First-principles data

| Formula | Symmetry | Functional | Calculated band gap Eg [eV] |
|---|---|---|---|
| Pa6CCl15 | I4mm | HSE | 0.91 |
| Mg2VBr6 | C2/m | HSE | 4.38 |